* RbCdSbS<sub>3</sub> in P2<sub>1</sub>/m: r2SCAN+rVV10 mean Bader effective charge Q<sub>B</sub> of Rb 0.83 e, mean Bader effective charge Q<sub>B</sub> of Cd 0.85 e, mean Bader effective charge Q<sub>B</sub> of Sb 1.28 e, mean Bader effective charge Q<sub>B</sub> of S -0.98 e
* LaFe<sub>2</sub>Al<sub>10</sub> in Cmcm: DFT (r2SCAN) theoretical density 4.17 g/cm3
* ZrNiCuAl in P-3m1: DFT (r2SCAN) (remark: metallic, and in good metals electrons carry most of the heat) Wiedemann–Franz electronic thermal conductivity at 300 K 25 W m⁻¹ K⁻¹, bulk-to-shear modulus ratio 2.00, longitudinal elastic wave velocity (v<sub>l</sub>) 6.06 km/s, speed of sound (transverse waves) 3.32 km/s, average sound velocity 3.70 km/s, Debye temperature θ<sub>D</sub> 448 K, lower limit of lattice thermal conductivity 1.2 W m⁻¹ K⁻¹
* ScHfRuCu in P4mm: DFT (r2SCAN) interband contribution to ε<sub>2</sub> at 3 eV 11, interband contribution to ε<sub>2</sub> at 5 eV 11